Simulation summary

At the ωB97X-D3(BJ) level, the transition state of the gas-phase protolysis Al(CH3CH(CH3)O)(CH3)F + HF → Al(CH3CH(CH3)O)F2 + CH4 (singlet path) shows a breaking Al–C bond length of 2.03 Å, an Al-C Mayer bond order (breaking bond) of 0.85, a breaking H–F bond length of 1.07 Å, a H-F Mayer bond order (breaking bond) of 0.58, an incipient Al–F bond distance of 1.91 Å and an Al–F Mayer bond order (forming bond) of 0.50.

At the ωB97X-D3(BJ) level, the reactant complex of the gas-phase protolysis AlH(CH3)2 + HN(CH3)2 → AlH(N(CH3)2)(CH3) + CH4 (singlet) shows an Al–C distance (bond broken in the reaction) of 1.98 Å, a Mayer bond order of the Al–C bond broken in the reaction of 1.03, a H–N distance (bond broken in the reaction) of 1.02 Å, a Mayer bond order of the H–N bond broken in the reaction of 0.94, a d(Al–N) for the bond formed by the reaction of 2.06 Å and an Al-N MBO (bond formed on reaction) of 0.49.

At the ωB97X-D3(BJ) level, the gas-phase ligand exchange via proton transfer Al(C$_2$H$_5$)$_3$ + CH$_3$C(O)OH → Al(CH$_3$C(O)O)(C$_2$H$_5$)$_2$ + C$_2$H$_6$ shows a reacting Al-C bond length in reactant 1 of 1.96 Å, a MBO(Al–C) for the reacting bond in the first reactant of 1.03, a net charge on the Al atom in reactant 1 by Hirshfeld partitioning of 0.57 e, a d(H–O) of the reacting bond in the second reactant of 0.97 Å and a second-reactant Mayer bond order for the H–O bond that undergoes reaction of 0.95.